{"formula": "Ge5Se6", "sg": "C2/m", "case": "Va_Ge^{0} (site 3 of 3), 33-atom supercell, Ge-rich conditions", "xc": "DFT (PBEsol)", "formation energy [eV]": 0.69}
{"formula": "C", "sg": "R-3m", "case": "Si substituting for C (site 1 of 2), 1 in 64", "xc": "r2SCAN+rVV10", "lattice constant a [Å]": 2.467, "lattice constant c [Å]": 20.72, "mean distance from the doped site to its 3 nearest neighbours [Å]": 1.735, "change in volume per atom [%]": 2.025}
{"formula": "Ba3Ca3As4P2", "sg": "R32", "xc": "r2SCAN meta-GGA", "mean electron effective mass [m_e]": 0.25}
{"formula": "AlB2-type TiB2", "sg": "P6/mmm", "case": "Bi substituting for Ti, 1 in 8", "xc": "optB88-vdW", "remark": "doubtful: it includes the strain energy of another functional's geometry", "substitution energy [eV]": 10.18}